Calculated properties

Sc2FeC2 (C2/m), Ru substituting for Fe, 1 in 6 / r²SCAN / density of states within about 0.4 eV of the Fermi level 0.460 states/eV per atom / spin polarisation near the Fermi level -11.89 % / net spin moment of the cell 8.085 μB / largest spin moment on one atom 1.955 μB
Ag5Y (#216), neutral yttrium-on-silver antisite (Y_Ag) (6-fold site), 24-atom cell, Ag-rich / r²SCAN / formation energy 1.39 eV
BaSr4O5 (C2/m), (010) surface, 7.3 Å film / PBEsol / ionization energy 3.05 eV
Hf4IrAs (P4/mcc) / r2SCAN+rVV10 / density of states within about 0.4 eV of the Fermi level 0.761 states/eV per atom
V2TiHf2Se10 (#164), neutral vanadium-on-hafnium antisite, 45-atom cell / HSE06+D3(BJ) / net spin moment of the cell 7.589 μB / largest spin moment on one atom 1.809 μB
AlIrMo4Nb2 (#6), neutral iridium-on-niobium antisite (Ir_Nb) (site 1 of 2), 32-atom cell / r²SCAN / density of states within about 0.4 eV of the Fermi level 0.861 states/eV per atom
IrNdSi3 (#107), (100) face, 8.4 Å film / PBEsol / mean distance to the nearest neighbour 2.485 Å / distance between the film's outermost nuclei 6.357 Å / shortest distance between two atoms 2.298 Å
Al2Ga3N4P (#8), mercury substitutional on aluminum (Hg_Al) (site 1 of 2), 1 in 6 / r²SCAN / lattice constant a 11.05 Å / lattice constant b 3.237 Å / lattice constant c 8.189 Å / mean distance from the doped site to its 4 nearest neighbours 2.276 Å / change in volume per atom 2.879 %
Cr8WTa3 (#156), manganese substitutional on chromium (Mn_Cr) (site 2 of 4), 1 in 24 / mBEEF / density of states within about 0.4 eV of the Fermi level 1.070 states/eV per atom
SnKFI2 (#11), sheet, 1 layer / r2SCAN+rVV10 / ionization energy 5.72 eV
ZrSb (#63), neutral missing zirconium atom (v_Zr) (10-fold site), 36-atom cell, Sb-rich / HSE06 (remark: doubtful: it includes the strain energy of another functional's geometry) / formation energy 1.73 eV
Ir5Ta3 (#65), neutral missing iridium atom (v_Ir) (site 1 of 3), 32-atom cell / PBEsol / density of states within about 0.4 eV of the Fermi level 0.701 states/eV per atom